Computed values

compound & system & theory & remark & result \\
\hline
H-covered Ge(110) with one adatom bound to each topmost Ge & etch step (*Ge)(*GeH)2Ge(CH3) + HF(g) → (*Ge)(*GeH)GeF(CH3) + *GeH2 (HF breaking the Ge-Ge chain bond), simulation box with 1.36 nm² in-plane area & rev-vdW-DF2//r²SCAN+rVV10 & not checked against measurements & ΔE_ads prior to reaction (< 0 when bound) -0.19 eV; energy of reaction (infinitely separated reactants to product) 0.78 eV \\
β-Si₃N₄(0001) bearing 6.0 NH₂ groups and 6.0 NH groups per nm² & reaction N-H* + Sb(OEt)3 → N-Sb(OEt)2* + EtOH (first ligand exchange), slab model with a 1.50 nm² lateral cell & HSE06-D3(BJ)//r²SCAN+rVV10 & not checked against measurements & adsorption energy of the reactant before it reacts (negative values mean binding) -1.16 eV; reaction energy ΔE, separated reactants → separated products -0.49 eV; reaction energy from separated reactants to adsorbed products, before desorption -1.01 eV; product desorption energy 0.52 eV \\
H-covered Si(111) & reaction SiH3CH3(g) + H* → SiH2CH3* + H2(g) (exchange with a surface group; the two bonds swap partners) at a surface Si atom, slab model with a 1.15 nm² lateral cell & HSE06-D3(BJ)//r²SCAN+rVV10 & not checked against measurements & adsorption energy of the reactant before it reacts (negative values mean binding) -0.25 eV; reaction energy ΔE, separated reactants → separated products -0.35 eV; reaction energy from separated reactants to adsorbed products, before desorption -0.40 eV; product desorption energy 0.05 eV \\
SiO₂(101) surface (α-cristobalite) bearing 4.9 OH/nm² as single silanols & reaction O-W(NtBu)2(NMe2)* + O3 → O-W(NtBu)2(NMeCH2-OOOH)* (oxidant's insertion; following O-H* + W(NtBu)2(NMe2)2 → O-W(NtBu)2(NMe2)* + HNMe2; the grafted W is bonded to one O of the surface), slab model with a 1.63 nm² lateral cell & HSE06-D3(BJ)//r²SCAN+rVV10 & not checked against measurements; an electron probably moves on adsorption; the surface has already gained unpaired spins & adsorption energy of the reactant before it reacts (negative values mean binding) -0.57 eV \\
clean InAs(110) & etch step CF3I(g) → CF3 (on 1 In) + I (on 1 As) (CF3I breaking its C-I bond), periodic surface cell, 1.57 nm² in area & RPBE//r²SCAN+rVV10 & not checked against measurements & ΔE_ads before reaction (negative if bound) 0.02 eV; product energy with respect to the separated reactants 0.11 eV \\
unmodified (-111) face of monoclinic-phase HfO₂ & ligand transfer O* + Hacnac → O-H* + acnac* (acnac = 4-iminopent-2-en-2-olate), which hands acnac to a top Hf atom (originally bonded to 6 O), periodic surface cell, 1.31 nm² in area & HSE06-D3(BJ)//r²SCAN+rVV10 & not checked against measurements & ΔE_ads before reaction (negative if bound) -2.20 eV; product energy with respect to the separated reactants -2.31 eV; reaction energy from the separated reactants to the product, in the surface's lowest form found -2.61 eV \\
AlN(000-1) under H coverage & reaction SiH2Cl2(g) + H* → SiH2Cl* + HCl(g) (exchange with a surface group; the molecule's Cl atom bonds to the surface group's H atom, and the rest of the molecule stays on the surface) at a surface N atom, θ(H) = 3/4 of atop sites, 1.00 nm² surface cell & RPBE//r²SCAN+rVV10 & not checked against measurements & ΔE_ads of the pre-reaction complex (negative when bound) -0.43 eV; overall reaction energy ΔE (isolated reactants → isolated products) 0.70 eV; reaction energy from isolated reactants to adsorbed products (before desorption) 0.74 eV; gaseous product desorption energy -0.04 eV \\
bare Ru(0001) & etch step CHF3(g) → CHF2 (on 2 Ru) + F (on 1 Ru) (CHF3 breaking its C-F bond), 1.01 nm² cell & r²SCAN+rVV10 & not checked against measurements & ΔE_ads before reaction (negative if bound) -0.28 eV; product energy with respect to the separated reactants -0.80 eV \\